Computed values

the reaction MoO2Br2(g) + H2(g) → Mo(s) + O2(g) + 2 HBr(g)
functional: RPBE//rev-vdW-DF2
remark: this method missed its lab check, putting depositions too far uphill
electronic reaction energy: 5.60 eV
reaction free energy with each gas at 1 bar (200 °C): 4.91 eV
reaction free energy with each gas at 1 bar (300 °C): 4.77 eV
reaction free energy with each gas at 1 bar (400 °C): 4.64 eV

Ge-Si bond oxidation in an aqueous medium with HO2⁻ as the oxidant (SiGe represented by a Ge(SiH3)(OH)2-SiH3 cluster), non-concerted oxidation, 1 mol dm⁻³ etchant, no further explicit water molecules
functional: PBE0-D3(BJ)/SMD//B3LYP-D4
remark: this method missed its lab check; the change with temperature is unreliable; with so few waters the separated reactants lie too high, so the etchant seems too reactive; ωB97M-V's barriers for Ge and SiGe are far above those from measured etch rates
log10 of the Eyring rate per bond in s⁻¹ (80 °C, 1 mol/L of etchant): 7.9

vapor-phase elimination of atomic Cl from PHCl2 to give PHCl
functional: r2SCAN-D4//ωB97X-D3(BJ)
remark: not checked against measurements
bond dissociation energy at 0 K: 3.28 eV

a free-standing (100) film of 6 cation layers cut from antipolar orthorhombic (Pbca) HfO2, indexed on a 10.0 × 5.2 × 5.0 Å cell, with 2 × (O added as a peroxide) on each face per 26 Å² cell
functional: LDA on r2SCAN+rVV10 geometries
remark: not checked against measurements
surface energy (mean of both faces, relative to the crystal and free O2 at 0 K): 1.90 J/m²
energy relative to the bulk monoclinic (P21/c) phase and free O2 at 0 K: 549.1 meV per cation
energy of the crystal that it was cut from relative to the bulk monoclinic (P21/c) phase: 28.9 meV per cation
energy change from the bare film (per O added as a peroxide, taking up O2, negative if favorable): -0.219 eV
magnitude of the difference between its faces' vacuum levels: 1.16 eV

amorphous multicomponent oxide with In, Ga and Zn cations in a mole ratio of 4:1:1, In atom (with a share of the trapped electrons; neighbours O at 2.02, 2.14 and 2.19 Å; nearest metal Ga at 2.77 Å; 2.6 Å from the defect) at interstitial H (charge -1; as a hydroxyl; nearest metals In at 2.6 Å, In at 2.6 Å, Zn at 2.7 Å, In at 2.8 Å and In at 2.8 Å)
functional: LAK ΔSCF on r2SCAN geometries
remark: not checked against measurements; a learned potential made the glass; metals trap two of the electrons, and in HSE06 such forms are almost never as stable as charge +1; without the cell's charged background, about 0.2 eV higher per unit of positive charge
core-level In 3d binding-energy shift (relative to its element's mean in the defect-free film): -0.37 eV

amorphous InGaZnO4, O atom (bonded to 1 In, 1 Ga and 2 Zn; 2.98 Å from the defect) at an O vacancy holding one H (charge -1; as H on metal; the missing O was bonded to 1 In and 3 Zn; nearest metals Zn at 1.7 Å, Zn at 1.9 Å, Zn at 2.6 Å, In at 3.1 Å and Ga at 3.3 Å)
functional: HSE06 on r2SCAN geometries
remark: such values missed their lab check; a learned potential made the glass; metals trap two of the electrons, and in HSE06 such forms are almost never as stable as charge +1
quadrupole coupling C_Q of ¹⁷O: 2.96 MHz

elementary step H2(ads) + Cl(ads) → HCl(ads) + H(ads) on Ru(0001)
functional: optB88-vdW//rev-vdW-DF2
remark: not checked against measurements
reaction energy (each species adsorbed separately): 1.25 eV

aqueous oxidation of the Si-H bond of Si(OSiH3)3-H (a cluster model of silicon's native oxide) by HOCl, with 3 extra water molecules treated explicitly, 1 mol L⁻¹ etchant, oxidation via a multistep mechanism
functional: ωB97M-V/SMD//B3LYP-D4
remark: this method missed its lab check
Gibbs energy of the reactant complex relative to the separated reactants (25 °C): 33.5 kJ/mol
Gibbs energy of the intermediate relative to the separated reactants (adduct, 25 °C): 76.5 kJ/mol
Gibbs energy of the second transition state relative to the separated reactants (H-O forms, Si-H breaks and O-Cl breaks, 25 °C): 123.8 kJ/mol
Gibbs energy of the product complex relative to the separated reactants (25 °C): -356.4 kJ/mol

the product complex of the gas-phase ligand exchange Ru(Me-amd)2(CO)2 + Al(CH3)3 → Ru(Me-amd)(CH3)(CO)2 + Al(Me-amd)(CH3)2, singlet; Me-amd: N,N'-dimethylacetamidinate
functional: ωB97M-V//ωB97X-D3(BJ)
remark: not checked against measurements
enthalpy at 298 K relative to the separated reactants: -191.2 kJ/mol

ZnMe2 adsorbed on bare bixbyite In2O3(111), coverage 0.56 per nm², reacted: split into ZnCH3 (on O) and CH3 (on O), 1 Zn-C bond opened
functional: r2SCAN+rVV10
remark: not checked against measurements; electrons probably enter the slab's conduction band, so it's sensitive to the cell and method; other products may be lower
reactive adsorption energy from the gas (negative if exothermic): -1.98 eV

gas-phase reaction TaEtCl4 → TaEtCl3 + Cl
functional: ωB97M(2)//PBE0-D3(BJ)
bond dissociation enthalpy at 298 K: 377.1 kJ/mol

aqueous cleavage of the Si-O bond of Si(CH3)-O at a corner of the cage Si4O6, whose other corners bear H (a cluster model of a low-k organosilicate) by HF2⁻, with 3 extra explicit water molecules and 1 M etchant, via an associative route
functional: LC-ωPBE-D3(BJ)/SMD//B3LYP-D4
remark: this method missed its lab check
Gibbs energy barrier at 25 °C (largest rise from the reactants or any minimum reached first): 54.4 kJ/mol
log10 of the Eyring rate per bond in s⁻¹ (25 °C, 1 mol/L of etchant): 3.3

amorphous SiO2 with 1.4 free OH groups per nm², one impact of a neutral 15 eV Ar atom, incident along the normal, aimed at a point 0.1 Å from the middle of the widest gap between the top atoms, on a line that passes 0.78 Å from O 3.4 Å below the top and 1.48 Å from Si 3.7 Å below the top, slab at 0 K
functional: PBEsol molecular dynamics
remark: not checked against measurements; one trajectory, not a mean; a learned potential made the glass
number of the slab's bonds left broken (between the atoms that remain, after relaxing): 0.00
number of new bonds in the slab (between the atoms that remain, after relaxing): 1

Ir (space group Fm-3m, cubic), freestanding 3.08 nm thick membrane with (100) surface orientation, made, conduction along [001] at 300 K, 16 atomic planes thick
functional: PBEsol + non-self-consistent spin-orbit coupling on rescaled r2SCAN geometries
remark: not checked against measurements
ballistic conductance per width: 62.5 G₀/nm
ballistic conductance per cross-sectional area: 1.58 ×10¹⁵ S/m²
ratio to the bulk's ballistic conductance per area: 0.810
ratio to the bulk's conductivity (at the same constant relaxation time): 0.649

gas-phase dissociative electron capture by [InCl3(py)] producing Cl⁻ and neutral [InCl2(py)], py: pyridine
functional: ωB97M-V//ωB97X-D3(BJ)
remark: not checked against measurements
thermochemical threshold energy at 0 K: 0.47 eV

amorphous In-Ga oxide (In:Ga = 1:2), Ga atom (bonded to 5 O; 3.96 Å from the defect) at an O vacancy (charge 0; the missing O was bonded to 1 In and 3 Ga; nearest metals In at 1.8 Å, Ga at 1.9 Å, Ga at 2.3 Å, Ga at 2.3 Å and Ga at 3.2 Å)
functional: r2SCAN
remark: not checked against measurements; a learned potential made the glass; with the core hole its sign may differ
initial-state Ga 1s binding-energy shift (relative to its element's mean in the defect-free film): 0.06 eV
initial-state Ga 1s binding-energy shift (relative to the same atom without the defect): 0.01 eV

Cu, complex of a monovacancy and substitutional cobalt, in the energetically most favorable arrangement on its migration route
functional: PBEsol
remark: a rival form or path lies close; this method missed its lab check
lowest principal value of the elastic dipole (positive if it expands the crystal): -5.5 eV
middle principal value of the elastic dipole (positive if it expands the crystal): -5.5 eV
highest principal value of the elastic dipole (positive if it expands the crystal): -5.3 eV

wurtzite GaN (space group P63mc), Si on Ga's site next to interstitial F, charge 0, atom: F with 1 Si at 1.79 Å, 2 Ga at 2.02 Å and 5 N at 2.21 to 2.34 Å, part of the defect
functional: HSE06 ΔSCF on r2SCAN geometries
remark: such values missed their lab check, which had only other elements
core-level F 1s binding-energy shift (relative to F on N's site at charge +2): -2.37 eV

β-Si3N4 (space group P63/m), C on N's site next to interstitial O, in its lowest form at each charge
functional: HSE06
remark: the supercell may bias an open shell's anisotropy; not checked against measurements
lowest principal value of the elastic dipole (positive if it expands the crystal) (charge 0): 5.1 eV
middle principal value of the elastic dipole (positive if it expands the crystal) (charge 0): 7.3 eV
highest principal value of the elastic dipole (positive if it expands the crystal) (charge 0): 11.4 eV

intact Si–O bond close to the interface between amorphous SiO2 and the amorphous InGaZnO4 beneath it (model 2), 2.1 Å into the amorphous SiO2 from interface 1, total charge 0, reaction: Si-O + HF → Si-F + H-O
functional: r2SCAN
remark: one path at one site in one model; may include a change elsewhere in the stack; not checked against measurements
energy of the initial state relative to the neutral site alone and HF in the gas: -0.12 eV
energy of the transition state relative to the neutral site alone and HF in the gas: 1.81 eV
energy of the final state relative to the neutral site alone and HF in the gas: 1.02 eV

the gas-phase dissociation GaH2Et⁺ → GaHEt + H⁺
functional: ωB97M-V//ωB97X-D3(BJ)
remark: not checked against measurements
dissociation energy at 0 K: 8.11 eV

cation-deficient wurtzite GaN with 2.08% of cation sites vacant to compensate Zr on 6.25% of cation sites, 0 GPa, Ga44Zr3N48 quasirandom supercell, single configuration
functional: r2SCAN+rVV10
effective coordination number of Ga: 4.0
mean bond length of Ga: 1.946 Å
effective coordination number of Zr: 4.1
mean bond length of Zr: 2.074 Å
effective coordination number of N: 3.9
mean bond length of N: 1.952 Å

Al2O3/Al0.25Ga0.75N(0001) stack, O atom (bonded to 3 Al at 1.78 to 2.00 Å; 6.4 Å from the defect's centre; 5.0 Å into the amorphous Al2O3 from the interface at the Ga face (0001) of Al0.25Ga0.75N) at an O vacancy (charge +1; spin moment 1 μB; 3.2 Å into the amorphous Al2O3 from the interface at the N face (000-1) of Al0.25Ga0.75N) in a stack
functional: PBEsol ΔSCF on HSE06 geometries
remark: atoms' shifts narrowly missed their lab check; one small model of the interface; the glass has partly ordered
initial-state part of the O 1s shift (relative to the mean line inside the amorphous Al2O3 without the defect): -0.11 eV
final-state (screening) part of the O 1s shift (relative to the mean line inside the amorphous Al2O3 without the defect): 0.00 eV

Rh(C2H4)⁻ + CO channel of dissociative attachment to Rh(C2H4)(CO) in the gas phase
functional: B2GP-PLYP-D3(BJ)//ωB97X-D3(BJ)
remark: not checked against measurements
thermochemical threshold energy at 0 K: 1.58 eV

scission of SiF2I2* into SiFI2* and F* on the (011) face of PtSi terminated by Si (axes b < a < c)
functional: rev-vdW-DF2
remark: not checked against measurements
reaction energy (each species adsorbed separately): -1.32 eV

the gas-phase dissociative ionization e⁻ + SiF4 → SiF3⁺ + F + 2 e⁻
functional: PBE0-D3(BJ)//ωB97X-D3(BJ)
remark: not checked against measurements
thermochemical threshold energy at 0 K: 15.98 eV

half-Heusler MgCuSn
functional: r2SCAN + spin-orbit coupling + Boltzmann transport
remark: the same calculation in r2SCAN missed its lab check
phonon-limited resistivity at 295 K: 6.07 μΩ cm
phonon-limited resistivity at 373 K: 7.81 μΩ cm
phonon-limited resistivity at 673 K: 14.4 μΩ cm

AbbA CbA-stacked antiparallel heterobilayer of CdBr2 on InSe, atomic planes listed from the bottom, A/B/C for anions, layers strained to share one in-plane unit cell
functional: optB86b-vdW
remark: not checked against measurements
electrostatic potential step (vacuum above minus below): 75.3 mV
interlayer shear mode of rigid layers: 13.6 cm-1
interlayer breathing mode of rigid layers: 24.1 cm-1

alpha-Al2O3, iron incorporated on the aluminum sublattice, charge 0, spin 5/2, about C3 symmetry, nucleus: Al with 6 O at 1.84 to 1.97 Å, 3.22 Å from the atom with the most spin, mean of 3 alike
functional: r2SCAN on HSE06 geometries
quadrupole coupling eQVzz/h of ²⁷Al: 1.96 MHz
net spin on the atom (in its Voronoi cell): 0.003 electrons

O vacancy with added N near the amorphous Al2O3/amorphous InGa3Zn2O8 interface, 4.9 Å from interface 1 on the amorphous InGa3Zn2O8 side
functional: r2SCAN
remark: one site in one model; shallow levels aren't counted; includes a wider rearrangement of the stack
stable charge with the Fermi level at the VBM of amorphous InGa3Zn2O8: 3 e
stable charge with the Fermi level at the CBM of amorphous InGa3Zn2O8: -1 e

cleavage of adsorbed CHCHC into adsorbed CHCC and one H adatom on the Si-terminated (021) face of TiSi2 in the C49 structure (lattice constants ordered a < c < b)
functional: harmonic transition-state theory on r2SCAN+rVV10//rev-vdW-DF2
remark: the same calculation in rev-vdW-DF2 missed its lab check on barriers; a much lower path may exist
log10 of the forward rate constant in s⁻¹ (200 °C): -2.2
log10 of the forward rate constant in s⁻¹ (300 °C): 0.5
log10 of the forward rate constant in s⁻¹ (400 °C): 2.4
log10 of the backward rate constant in s⁻¹ (300 °C, per site at unit coverages): 2.3

thermal atomic layer deposition of IrAl on the Al/Ir-terminated IrAl(110) surface with Ir(CH2CHCH2)(CO)3 followed by Al(N(CH3)2)3 and finally H2, doses: 10 Pa for 2 s then 100 Pa for 10 s then 100 Pa for 10 s, with 5 s purges
functional: a mean-field microkinetic model on rev-vdW-DF2 (worse than guessing on published processes)
remark: this model missed its lab check; growth from the precursor alone may be false; the model has no sink for the precursor's carbon, so any that stays limits growth; self-limited growth; the cycles swing, perhaps falsely, and their mean is taken
net Al growth per cycle (300 °C): 6.3 atoms/nm²
net Ir growth per cycle (300 °C): 6.2 atoms/nm²